Computed values

AuCsBr3 (I4/mmm), on the lattice of CsAuI3
functional: r2SCAN+D4
orientationally averaged effective hole mass (harmonic average): 0.425 m0

Al3P2Sb (I-4m2), +1.6% biaxial strain in the (001) plane
functional: GLLB-SC
orientationally averaged effective hole mass (harmonic average): 0.318 m0